Simulation summary

When S substituting for Cl in TlCl (space group Fm-3m) (1 in 16) is calculated with DFT (PBE) (remark: doubtful), the net spin moment of the cell is 0.248 μB and the largest spin moment on one atom is 0.086 μB.